Computed values

When an In atom (bonded to 6 O; 3.02 Å from the defect) at interstitial H (charge -1; as a hydroxyl; nearest metals Zn at 2.3 Å, Ga at 2.4 Å, Zn at 2.7 Å, In at 2.8 Å and Ga at 2.8 Å) in amorphous In-Ga-Zn oxide (In:Ga:Zn = 3:1:2) is calculated with HSE06 on r²SCAN geometries (remark: such values missed their lab check, which had only other elements; a learned potential made the glass; it may ionize in a larger cell; metals trap two of the electrons, and in HSE06 such forms are almost never as stable as charge +1; includes a lasting rearrangement of the glass), the quadrupole coupling constant C_Q of ¹¹⁵In is -279 MHz.
We ran HSE06 on r²SCAN geometries on an In atom (bonded to 6 O; 3.66 Å from the defect) at interstitial H (charge -1; as H on metal; nearest metals Zn at 1.6 Å, Zn at 1.7 Å, Ga at 2.5 Å, Ga at 2.8 Å and In at 3.5 Å) in amorphous InGaZnO4 (remark: such values missed their lab check, which had only other elements; a learned potential made the glass; usually not the lowest form at this charge; includes a lasting rearrangement of the glass) and found that its quadrupole coupling constant C_Q of ¹¹⁵In is 151 MHz.
We ran HSE06 on r²SCAN geometries on an In atom (bonded to 5 O at 2.09 to 2.32 Å) in glassy In₂O₃ (no defects, quench #2) (remark: such values missed their lab check, which had only other elements; a learned potential made the glass) and found that its quadrupole coupling constant C_Q of ¹¹⁵In is 253 MHz.
When an In atom (neighbours O at 2.10, 2.15, 2.19, 2.38 and 2.56 Å; H at 1.90 Å; nearest metal In at 3.02 Å; 1.9 Å from the defect) at interstitial H (charge -1; as H on metal; nearest metals In at 1.9 Å, In at 2.0 Å, Ga at 3.2 Å, Ga at 3.3 Å and In at 3.3 Å) in amorphous In-Ga-Zn oxide (In:Ga:Zn = 2:1:1) is calculated with LAK on r²SCAN geometries (remark: such values missed their lab check, which had only other elements; a learned potential made the glass; usually not the lowest form at this charge), the quadrupole coupling constant C_Q of ¹¹⁵In is -242 MHz and the EFG asymmetry parameter η is 0.49.
We ran LAK on r²SCAN geometries on an In atom (bonded to 6 O; 3.37 Å from the defect) at interstitial H (charge -1; as a hydroxyl; nearest metals Ga at 2.7 Å, In at 2.7 Å, In at 2.8 Å, In at 2.9 Å and In at 3.1 Å) in amorphous indium gallium zinc oxide with an atomic ratio of In:Ga:Zn = 2:2:1 (remark: such values missed their lab check, which had only other elements; a learned potential made the glass; metals trap two of the electrons, and in HSE06 such forms are almost never as stable as charge +1) and found that its quadrupole coupling constant C_Q of ¹¹⁵In is 239 MHz.
We ran LAK on r²SCAN geometries on an In atom (bonded to 6 O at 2.06 to 2.37 Å) in amorphous indium gallium zinc oxide with an atomic ratio of In:Ga:Zn = 5:1:3 (no defects, quench #3) (remark: such values missed their lab check, which had only other elements; a learned potential made the glass) and found that its quadrupole coupling constant C_Q of ¹¹⁵In is 238 MHz.
We ran HSE06 on r²SCAN geometries on an In atom (bonded to 6 O at 2.08 to 2.44 Å) in amorphous In-Ga-Zn oxide (In:Ga:Zn = 4:1:1) (defect-free, quenched sample 4) (remark: such values missed their lab check, which had only other elements; a learned potential made the glass; the sign means little, as η is near 1) and found that its quadrupole coupling constant C_Q of ¹¹⁵In is 199 MHz.
When an In atom (bonded to 5 O; 3.13 Å from the defect) at an O vacancy holding one H (charge -1; as H on metal; the missing O was bonded to 3 In and 1 Ga; nearest metals Ga at 1.7 Å, In at 2.4 Å, In at 2.6 Å, In at 2.9 Å and In at 3.4 Å) in amorphous indium gallium zinc oxide with an atomic ratio of In:Ga:Zn = 3:1:1 is calculated with LAK on r²SCAN geometries (remark: such values missed their lab check, which had only other elements; a learned potential made the glass; it may ionize in a larger cell; metals trap two of the electrons, and in HSE06 such forms are almost never as stable as charge +1; includes a lasting rearrangement of the glass), the quadrupole coupling constant C_Q of ¹¹⁵In is 177 MHz.
When an In atom (bonded to 5 O; to 6 O without the defect; 2.09 Å from the defect) at an O vacancy (charge +2; the missing O was bonded to 1 In, 1 Ga and 2 Zn; nearest metals Zn at 1.8 Å, In at 2.1 Å, Zn at 2.5 Å, Ga at 2.7 Å and Zn at 3.1 Å) in amorphous indium gallium zinc oxide with an atomic ratio of In:Ga:Zn = 2:1:3 is calculated with HSE06 on r²SCAN geometries (remark: such values missed their lab check, which had only other elements; a learned potential made the glass; includes a lasting rearrangement of the glass), the quadrupole coupling constant C_Q of ¹¹⁵In is 90 MHz.
We ran r²SCAN on an In atom (bonded to 6 O; 2.21 Å from the defect) at an O vacancy (charge +2; the missing O was bonded to 4 In; nearest metals In at 2.1 Å, In at 2.2 Å, In at 2.3 Å, In at 2.3 Å and In at 3.4 Å) in a-InZnO (In:Zn = 5:1) (remark: such values missed their lab check, which had only other elements; a learned potential made the glass; includes a lasting rearrangement of the glass) and found that its quadrupole coupling constant C_Q of ¹¹⁵In is 173 MHz and its EFG asymmetry parameter η is 0.37.
When an In atom (bonded to 5 O; 3.57 Å from the defect) at an O vacancy holding one H (charge +1; as H on metal; the missing O was bonded to 1 In and 3 Ga; nearest metals Ga at 2.0 Å, In at 2.3 Å, Ga at 2.4 Å, Ga at 2.9 Å and In at 3.6 Å) in amorphous In-Ga oxide (In:Ga = 1:5) is calculated with r²SCAN (remark: such values missed their lab check, which had only other elements; a learned potential made the glass), the quadrupole coupling constant C_Q of ¹¹⁵In is -150 MHz and the EFG asymmetry parameter η is 0.55.
When an In atom (bonded to 6 O; 3.95 Å from the defect) at an O vacancy (charge 0; the missing O was bonded to 1 In and 3 Zn; nearest metals In at 1.5 Å, Zn at 1.7 Å, Zn at 2.4 Å, Zn at 2.4 Å and In at 3.4 Å) in a-InZnO (In:Zn = 1:1) is calculated with r²SCAN (remark: such values missed their lab check, which had only other elements; a learned potential made the glass), the quadrupole coupling constant C_Q of ¹¹⁵In is 109 MHz and the EFG asymmetry parameter η is 0.82.
We ran HSE06 on r²SCAN geometries on an In atom (bonded to 6 O; 3.30 Å from the defect) at interstitial H (charge -1; as a hydroxyl; nearest metals Zn at 2.3 Å, Zn at 2.5 Å, In at 2.7 Å, In at 2.9 Å and In at 2.9 Å) in a-InZnO (In:Zn = 2:1) (remark: such values missed their lab check, which had only other elements; a learned potential made the glass; it may ionize in a larger cell; metals trap two of the electrons, and in HSE06 such forms are almost never as stable as charge +1; includes a lasting rearrangement of the glass) and found that its quadrupole coupling constant C_Q of ¹¹⁵In is 269 MHz.
We ran LAK on r²SCAN geometries on an In atom (bonded to 5 O; 3.56 Å from the defect) at an O vacancy holding one H (charge -1; as H on metal; the missing O was bonded to 3 In and 1 Ga; nearest metals In at 2.0 Å, Ga at 2.1 Å, In at 2.5 Å, In at 3.3 Å and In at 3.6 Å) in a-InGaO (In:Ga = 3:1) (remark: such values missed their lab check, which had only other elements; a learned potential made the glass; it may ionize in a larger cell; metals trap two of the electrons, and in HSE06 such forms are almost never as stable as charge +1; includes a lasting rearrangement of the glass) and found that its quadrupole coupling constant C_Q of ¹¹⁵In is 274 MHz.
When an In atom (bonded to 5 O; 3.87 Å from the defect) at an O vacancy holding one H (charge +1; as H on metal; the missing O was bonded to 2 In, 1 Ga and 1 Zn; nearest metals Ga at 1.7 Å, In at 2.1 Å, In at 2.6 Å, Zn at 2.6 Å and Ga at 3.7 Å) in amorphous indium gallium zinc oxide with an atomic ratio of In:Ga:Zn = 1:3:2 is calculated with r²SCAN (remark: such values missed their lab check, which had only other elements; a learned potential made the glass), the quadrupole coupling constant C_Q of ¹¹⁵In is -241 MHz and the EFG asymmetry parameter η is 0.44.
When an In atom (bonded to 6 O at 2.08 to 2.36 Å) in amorphous In-Ga-Zn oxide (In:Ga:Zn = 1:1:4) (defect-free, quenched sample 4) is calculated with LAK on r²SCAN geometries (remark: such values missed their lab check, which had only other elements; a learned potential made the glass; the sign means little, as η is near 1), the quadrupole coupling constant C_Q of ¹¹⁵In is -240 MHz.
We ran LAK on r²SCAN geometries on an In atom (bonded to 7 O; to 6 O without the defect; 3.21 Å from the defect) at interstitial H (charge -1; as a hydroxyl; nearest metals In at 2.4 Å, In at 2.5 Å, In at 2.5 Å, In at 2.6 Å and In at 3.1 Å) in amorphous indium gallium zinc oxide with an atomic ratio of In:Ga:Zn = 10:1:1 (remark: such values missed their lab check, which had only other elements; a learned potential made the glass; it may ionize in a larger cell; metals trap two of the electrons, and in HSE06 such forms are almost never as stable as charge +1; includes a lasting rearrangement of the glass) and found that its quadrupole coupling constant C_Q of ¹¹⁵In is 247 MHz.
We ran LAK on r²SCAN geometries on an In atom (bonded to 5 O; 3.24 Å from the defect) at an O vacancy (charge 0; the missing O was bonded to 1 In, 1 Ga and 1 Zn; nearest metals Zn at 1.7 Å, In at 1.8 Å, Ga at 2.4 Å, Zn at 2.9 Å and In at 3.2 Å) in amorphous indium gallium zinc oxide with an atomic ratio of In:Ga:Zn = 2:1:2 (remark: such values missed their lab check, which had only other elements; a learned potential made the glass; the sign means little, as η is near 1) and found that its quadrupole coupling constant C_Q of ¹¹⁵In is 155 MHz.